compound  symmetry  case  theory  remark  effective activation energy of La vacancy diffusion along the c axis at 300 °C (formation + migration) [eV]  effective activation energy for divacancy-mediated diffusion along the c axis at 300 °C (formation + migration) [eV]  effective diffusion activation energy, interstitial La, c direction, 300 °C, including formation and migration contributions [eV]  effective diffusion activation energy, interstitial Si, c direction, 300 °C, including formation and migration contributions [eV]
LaSi$_2$  I4$_1$/amd  off-stoichiometric, +0.2 at.% Si  RPBE + dilute-defect thermodynamics  the same calculation in r2SCAN missed its lab check on diffusion in compounds; a lower path may exist  3.02  2.78  8.63  2.72